r²SCAN predicts that Nb3CoNi4Si4 (space group Pm) has a formation energy of -0.61 eV atom⁻¹.

GGA-PBEsol predicts that SnSi2O6 (space group C2) ((001) biaxial strain, ε = -2.4%) has a conduction-band effective mass of 0.54 m_e.